HSE06 hybrid DFT gives a neutral Zn vacancy defect (Vac_Zn) (site 1 of 2) in Cd2Hg3Te7Zn2 (space group No. 8) (42-atom cell, from the pure elements) (remark: doubtful: it includes the strain energy of another functional's geometry) a formation energy of 3.1 eV.
rMS-RPBEl predicts that a neutral V vacancy (8-fold site) in Ta3V7Ge6 (space group P-62m) (32-atom cell, from the pure elements) (remark: doubtful: it includes the strain energy of another functional's geometry) has a formation energy of 2.0 eV.